Computed values

Calculations on Ru5Si3 in Pbam (r2SCAN structure, axes c < a < b) with r²SCAN + SOC + Boltzmann transport with a constant relaxation time (remark: the same calculation in r2SCAN missed its lab check on Hall coefficients for a constant mean free path; the mean Hall coefficient's sign depends on the scattering that is assumed; so anisotropic that a polycrystal's value can lie far from the mean) yield an ordinary Hall coefficient for B ∥ a and ω_cτ ≪ 1 at 295 K (R_H < 0 for electrons) of -0.945 ×10⁻¹⁰ m³/C, a low-field ordinary Hall constant at 295 K for a field applied along the b direction (positive if hole-like) of 0.970 ×10⁻¹⁰ m³/C, a low-field ordinary Hall coeff. (295 K, B ∥ c, n-type negative) of -0.297 ×10⁻¹⁰ m³/C and an orientationally averaged weak-field ordinary Hall coefficient at 295 K of -0.091 ×10⁻¹⁰ m³/C.

With a collision-limit estimate on PBE0-D3(BJ), we obtain for the gas-phase reaction As(OSiMe3)3 → As(OSiMe3)2 + OSiMe3 (remark: not checked against measurements) an upper-bound log10 k(p→∞) at 200 °C, with k in s⁻¹ of -21.6, an upper-bound log10 k(p→∞) at 300 °C, with k in s⁻¹ of -14.2 and an upper-bound log10 k(p→∞) at 400 °C, with k in s⁻¹ of -8.9.

With LAK on r²SCAN geometries, we obtain for an O atom (bonded to 2 In and 1 Ga; 2.89 Å from the defect) at an O vacancy (charge 0; the missing O was bonded to 2 In and 1 Ga; nearest metals In at 1.8 Å, In at 2.3 Å, Ga at 3.0 Å, Ga at 3.1 Å and Ga at 3.3 Å) in amorphous ternary oxide containing indium and gallium in a mole ratio of 1 to 1 (remark: such values missed their lab check; a learned potential made the glass) a C_Q(¹⁷O) of 5.42 MHz.

With rev-vdW-DF2, we obtain for SiCl(CH₃)₃ on the (110) surface of tungsten a shortest Cl–W bond length between adsorbate and surface of 2.66 Å, a longest carbon-silicon bond length in the adsorbate of 1.87 Å and a d_Si–Cl of the adsorbed species of 2.17 Å.

With DFT-r2SCAN, we obtain for an O atom (bonded to 1 In, 1 Ga and 1 Zn; 3.12 Å from the defect) at an O vacancy holding one H (charge +1; as H on metal; the missing O was bonded to 3 In and 1 Zn; nearest metals In at 2.1 Å, In at 2.3 Å, Zn at 2.3 Å, In at 2.4 Å and Zn at 3.2 Å) in a-InGaZnO (In:Ga:Zn = 4:2:3) (remark: not checked against measurements; a learned potential made the glass; without the cell's charged background, about 0.2 eV higher per unit of positive charge; with the core hole its sign may differ) an O 1s binding energy shift in the initial-state approximation, relative to the O mean in the pristine film of 0.33 eV and an initial-state O 1s core-level binding energy shift relative to the same atom in the defect-free structure of 0.22 eV.

Calculations on gaseous TaCl2(NMe2) (name: dichloro(dimethylamido)tantalum) with ωB97M-V//ωB97X-D3(BJ) (remark: not checked against measurements; a ground state's spin is unsure) yield a vertical photodetachment energy of the anion of 1.09 eV.

With PBEsol ΔSCF on r²SCAN geometries, we obtain for N replacing O in beta-gallium(III) oxide in C2/m, no. 12 (charge +1, on the O site with 3 Ga at 1.84 to 1.94 Å, atom: N with 1 O at 1.56 Å and 3 Ga at 1.96 to 2.04 Å, part of the defect) (remark: such values missed their lab check) a N 1s core-level binding energy shift relative to substitutional N on the O site in charge state -1 of 3.84 eV.

With r²SCAN+rVV10, we obtain for the reaction H(g) + F* → HF(g) (abstraction by a radical) at a surface Si atom on otherwise hydrogen-covered 4H-SiC(0001) (a neighbouring Si bears H, 0.98 nm² cell) (remark: this method missed its lab check on barriers) an E_a from the adsorbed state of 1.46 eV, a ΔE_TS with reactants at infinite separation as reference of 1.40 eV, a ΔE‡_rev (adsorbed products) of 0.85 eV and an overall barrier height, largest energy difference between any state and a later, higher one, counting desorption of 1.46 eV.

With r²SCAN+rVV10, we obtain for a 4-layer stack of InSe in AbbA CaaC BccB CbbC stacking (sites lettered from the bottom, anions in capitals) an in-plane lattice parameter a constrained to the monolayer value of 4.005 Å.

Calculations on the gas-phase dissociation TeH(vinyl) → TeH + C2H3 with PBE0-D3(BJ)//ωB97X-D3(BJ) (remark: not checked against measurements) yield a BDE at 0 K of 2.57 eV.

With DFT-PBEsol, we obtain for S substituting for Si at the (110) twin boundary in MnP-type NiSi (1.47 solute atoms per nm²) (remark: not checked against measurements) a lowest segregation energy relative to the same kind of site in bulk NiSi (negative if bound) of -0.24 eV.

Calculations on V_Si near the interface of Si₀.₇₅Ge₀.₂₅ grown pseudomorphically on Si(001) (3.4 Å into the Si0.75Ge0.25 from interface 1, at a site bonded to 4 Si) with DFT-r2SCAN (remark: one site in one model; one charge is only metastable; the same calculation in HSE06 missed its lab check) yield a +2/+1 trap level above the Si₀.₇₅Ge₀.₂₅ valence band edge of -0.26 eV.

Calculations on the gas-phase dissociative ionization e⁻ + Se(SiMe3)Cl → SeCl⁺ + SiMe3 + 2 e⁻ with r²SCAN-D4//ωB97X-D3(BJ) (remark: not checked against measurements) yield a minimum energy thermochemically required for the reaction at 0 K of 12.46 eV.

Calculations on an O atom (bonded to N, and to Al of the surface) of intact adsorbed N2O on amorphous Al2O3 with 7.2 F per nm² (coverage 0.90 per nm²) with HSE06 ΔSCF on r²SCAN+rVV10 geometries (remark: not checked against measurements; one small patch, and a learned potential made the glass; the surface is metastable, as it has a lower form) yield an O 1s core-level shift (CLS) from the line of O bound to N in gas-phase N₂O of 1.05 eV.

Calculations on tricarbonyl(1,3-cyclohexadiene)ruthenium adsorbed on amorphous Si2N2O with 1.7 NH2, 3.4 OH and 3.4 NH per nm² (coverage 0.85 per nm², intact) with RPBE-D3//r²SCAN+rVV10 (remark: not checked against measurements; one small patch, and a learned potential made the glass; the surface is metastable, as it has a lower form) yield a ΔE_ads (negative means binding) of -0.81 eV.

Calculations on Co/Si-terminated CoSi(100) with H in a subsurface interstitial position (1.3 H atoms/nm², most stable site up to 2.15 Å deep) with rev-vdW-DF2 yield a maximum displacement of the host atoms of 0.10 Å and a lattice distortion energy of the host of 0.16 eV.

Calculations on the aqueous conversion of [In(NO3)3(H2O)3] (octahedral, singlet, ligand bound by 3 O) to [In(NO3)3(H2O)2] (pentagonal bipyramidal, singlet, ligand bound by 5 O) (balanced by liquid water; ligand, in any protonation state: nitrate) with ωB97M-V/SMD//B3LYP-D4 with no outer waters (remark: not checked against measurements) yield a standard Gibbs energy change (ΔG°, 25 °C) of -3.9 kJ mol⁻¹.

With DFT-r2SCAN, we obtain for an O atom (bonded to 2 In and 1 Ga at 1.81 to 2.27 Å) in amorphous ternary oxide containing indium and gallium in a mole ratio of 2 to 1 (defect-free, quenched sample 2) (remark: such values missed their lab check; a learned potential made the glass) a C_Q(¹⁷O) of 2.43 MHz and an EFG asymmetry parameter η of 0.79.

With r²SCAN + SOC + Boltzmann transport with a constant mean free path, we obtain for YRu2P2 in I4/mmm (r2SCAN structure) (remark: the same calculation in r2SCAN missed its lab check) an effective carrier density derived from the magnitude of the averaged Hall coefficient at 295 K of 1.47 ×10²² cm⁻³ and a Hall mobility at 295 K divided by the mean free path in nm of 2.64 cm2/V·s.

Calculations on SiHMe3 adsorbed on a free monolayer of MoS2 (coverage 0.72 per nm², intact) with r²SCAN+rVV10 yield an E_def,surf of 0.00 eV, a distortion energy of the adsorbate, E_dist,ads of 0.00 eV, an interaction energy between the deformed adsorbate and the deformed surface of -0.32 eV and a non-local van der Waals contribution to the adsorption energy of -0.26 eV.

With transition-state theory on r²SCAN+rVV10, we obtain for the reaction RuO4 → RuO3* + O* at a full inhibitor layer of pivalic acid (bound by tBuCOOH → C5H9O2* + ½ H2; 3.4 per nm²) on bare Cu(111) (1.48 nm² cell, gas at 10 Pa) (remark: not checked against measurements; from a constrained structure, not a true saddle; the inhibitors move aside, over an unknown barrier; with estimated vibrations) an Arrhenius parameter E_a for the rate constant from the adsorbed state at 250 °C of 0.81 eV, a log10 of the attempt frequency for reaction from the adsorbed state in s⁻¹ at 250 °C of 13.2, a log10 of the forward rate constant from the adsorbed state (s⁻¹) at 250 °C of 5.3, a base-10 logarithm of the reverse rate coefficient in s⁻¹ at 250 °C of 9.4 and a log10 of the gross forward rate per site in s⁻¹ at 250 °C, not corrected for the reverse reaction of 4.2.

With DFT-r2SCAN, we obtain for HfO₂ (polar orthorhombic, Pca2_1) co-doped with Al on 6.25% and Ce on 3.12% of cation sites, with charge-compensating vacancies on 1.56% of the O sublattice (stress-free, one quasi-random Hf29Al2CeO63 cell) (remark: not checked against measurements) a Hill-averaged bulk modulus of 204 GPa and a modulus of rigidity (Hill average) of 100 GPa.

Calculations on P at the Σ9 symmetric tilt GB in fcc Rh with boundary plane (221) and tilt axis [11̄0] (1.15 solute atoms per nm²) with DFT-PBEsol (remark: the same calculation in r2SCAN missed its lab check) yield a segregation energy at the most stable site, relative to the most stable site in bulk Rh (negative = bound) of -1.65 eV.

With LC-ωPBE-D3(BJ)/SMD//B3LYP-D4 with no outer waters and a literature proton hydration energy, we obtain for the reaction [VO₂(H₂O)₄]⁺ ⇌ [VO(OH)₃] + 2 H₂O + H⁺ in aqueous solution (remark: the same calculation in ωB97M-V/SMD missed its lab check; the method's mean absolute error on like measurements is 4.1 log units) a dissociation constant (pKa, 25 °C) of -8.9.

Calculations on the aqueous oxidation of the Si-Si bond of Si(OH)-Si under the dimer of a nine-atom cage cut from Si(100) and capped with H (a cluster model of silicon) by H2O2 (3 further explicit waters, etchant at 1 mol/L, multistep oxidation) with ωB97M-V/SMD//B3LYP-D4 (remark: this method missed its lab check) yield a G_rel of the reactant complex (RC) at 25 °C, with the infinitely separated reactants set to zero of 19.6 kJ mol⁻¹, a ΔG‡(TS1) vs. separated reactants (Si–O formation + H transfer, 25 °C) of 75.9 kJ mol⁻¹, a Gibbs free energy of the intermediate (adduct) relative to the separated reactants at 25 °C of 73.1 kJ mol⁻¹, a ΔG‡ of TS2 measured from the separated reactants at 25 °C (Si–O formation with Si–Si and O–O scission and 3 H transfers) of 90.1 kJ mol⁻¹ and a relative Gibbs energy of the post-reaction complex (25 °C, separated reactants as zero) of -489.0 kJ mol⁻¹.

With DFT-r2SCAN, we obtain for molybdenum disilicide in I4/mmm, no. 139 (C11b structure, under a constant hydrostatic tension of 2 GPa, in tension along [001], other stresses relaxed, stress and strain counted from the hydrostatic state) a length of the most stretched Mo–Si bond at 0% tensile strain of 2.629 Å, a length of the most stretched Mo–Si bond at 1% tensile strain of 2.658 Å, a length of the most stretched Mo–Si bond at 2.5% tensile strain of 2.700 Å, a length of the most stretched Mo–Si bond at 5% tensile strain of 2.774 Å and a length of the most stretched Mo–Si bond at 7.5% tensile strain of 2.852 Å.

With ωB97M-V/SMD//B3LYP-D4, we obtain for the aqueous cleavage of the Sb-O bond of Sb(OH)2-OSb(OH)2 (a cluster model of the native oxide of a III-V compound of Sb) by HF (3 further explicit waters, etchant at 1 mol/L, associative path) (remark: this method missed its lab check) a G_rel of the reactant complex (RC) at 25 °C, with the infinitely separated reactants set to zero of 17.3 kJ mol⁻¹, a Gibbs energy change from the separated reactants to the first intermediate (adduct) at 25 °C of 28.5 kJ mol⁻¹, a ΔG‡ of TS2 (2 H transfers) measured from the separated reactants at 25 °C of 38.8 kJ mol⁻¹, a second-intermediate free energy referenced to the free reactants (adduct, 25 °C) of 2.0 kJ mol⁻¹ and a relative Gibbs energy of the post-reaction complex (25 °C, separated reactants as zero) of 3.0 kJ mol⁻¹.

Calculations on the reaction PCl2* → PCl* + Cl* (decomposition of an adsorbed fragment; the group's Cl moves to a surface Si atom that is two bonds from its site, and its P atom bonds to a surface Si atom that is two bonds from its site) at the two atoms of one dimer (Si-PCl2 and Si-Cl) on otherwise clean Si(001)-2×1 (2.36 nm² cell) with transition-state theory on RPBE//r²SCAN+rVV10 (remark: r2SCAN+rVV10 missed its lab check on barriers; a bare dimer is flat rather than buckled in some state) yield a log10 of the rate constant in s⁻¹ at 400 °C of 10.5, a log10 of the rate constant in s⁻¹ at 600 °C of 11.0, a log10 of the rate constant in s⁻¹ at 800 °C of 11.3 and a log10 of the rate constant in s⁻¹ at 1000 °C of 11.5.

Calculations on the vapor-phase conversion of RhCl(CO)₂ into RhH(SiHCl₂)Cl(CO)₂ via SiH₂Cl₂ oxidative addition with ωB97M-V//ωB97X-D3(BJ) (remark: this method missed its lab check on transition metals' reaction enthalpies) yield an enthalpy of reaction at 298 K of -96.2 kJ mol⁻¹, a Gibbs free energy change for the reaction at 100 °C and 1 bar of -32.8 kJ mol⁻¹, a Gibbs free energy change for the reaction at 200 °C and 1 bar of -14.9 kJ mol⁻¹, a Gibbs free energy change for the reaction at 300 °C and 1 bar of 2.9 kJ mol⁻¹ and a Gibbs free energy change for the reaction at 400 °C and 1 bar of 20.7 kJ mol⁻¹.

Calculations on the gas-phase reaction Al(iPr-amd)(CH3)2 → Al(iPr-amd) + C2H6 (iPr-amd: N,N'-diisopropylacetamidinate) with ωB97M-V//PBE0-D3(BJ) (remark: not checked against measurements) yield a reaction enthalpy at 298 K of 189.4 kJ mol⁻¹.

With scalar-relativistic CCSD(T), we obtain for a pair of neutral Ni and Rb atoms in vacuum (lowest electronic state found, spin-unrestricted) (remark: unlike r2SCAN's) a N↑ − N↓ at 0.4 Å separation of 1.

With ωB97M-V/SMD//B3LYP-D4, we obtain for the hydrolysis of the Si–F bond in SiH₂(SiH₃)–F (a cluster model of halogen-etched silicon) in aqueous solution (3 further explicit waters, in pure water, associative path) (remark: this method missed its lab check) a ΔG‡ at 25 °C (maximum rise in G from the reactants or any prior minimum) of 66.5 kJ mol⁻¹ and a decadic logarithm of the Eyring–Polanyi rate per bond in s⁻¹ at 25 °C in neat water of 1.1.